Simulation summary

compound  space group  system  functional  remark  formation energy from the elements [eV per atom]  experiment
Zn2CdMn3Te6  P312  -  SevenNet-l3i5 (machine-learned potential)  not the ground state  -0.1  -
ordered In0.25Ga0.5Al0.25P  Amm2  -  r2SCAN meta-GGA  -  -0.5  -
In5GaAsN5  Cm  -  MACE-MPA-0 (machine-learned potential)  -  0.0  -
WMoC  P2_1/c  -  PET-MAD-S 1.6 (machine-learned potential)  -  -0.1  -
ordered Hf0.5Ti0.5N  P-6m2  -  PET-OMAD-S (machine-learned potential)  -  -1.9  -
As2S3  P2_1/c  2D slab, 1 monolayer  PBE+D3(BJ)  -  -0.1  -
ordered In0.5Al0.5MnGe  P4mm  -  DFT-LDA  doubtful: it includes the strain energy of another functional's geometry  0.0  -
GaAlNP  P222_1  -  GGA-PBEsol  doubtful: it includes the strain energy of another functional's geometry  -0.5  -
TiMoC  I-4m2  -  GGA-PBEsol  -  -0.4  -
Ta2NbC3  Immm  -  RPBE  doubtful: it includes the strain energy of another functional's geometry  -0.7  -
SnPtS4  Imma  -  SCAN  doubtful: it includes the strain energy of another functional's geometry  -0.5  -
ordered Mg0.5Hg0.5Se0.25Te0.75  Pm  -  PBE+D3(BJ)  -  -0.5  -
ordered Mg0.5Zn0.5GeO3  R3  -  PBE+D3(BJ)  doubtful: it includes the strain energy of another functional's geometry  -1.9  -
ordered In0.2Ga0.4Al0.4Sb  R3m  -  GGA-PBE  -  -0.1  -
ZrTiSi2  Pmn21  -  PET-MAD-S 1.6 (machine-learned potential)  -  -0.9  -
B27 TiSi  -  -  DFT-LDA  -  -0.8  formation enthalpy = -39.2 kcal/mol (298 K)
Nb4V2C3N3  C2/m  -  GGA-PBE  doubtful: it includes the strain energy of another functional's geometry  -0.8  -
ilmenite-type ZnSnO3  R-3  -  r2SCAN meta-GGA  -  -1.7  -
ZrRuN2  R-3m  -  GGA-PBE  -  -0.7  -
Hf2CN  Pmmn  -  GGA-PBE  -  -1.5  -
ordered Si0.5Ge0.5  P-6m2  -  r2SCAN meta-GGA  -  0.0  -
Ta3Si5Ge  C2  -  MACE-MPA-0 (machine-learned potential)  -  -0.4  -
GaAlO3  R32  -  GGA-PBE  -  -2.4  -
YSc4N5  I4/m  -  GGA-PBE  doubtful: it includes the strain energy of another functional's geometry  -1.8  -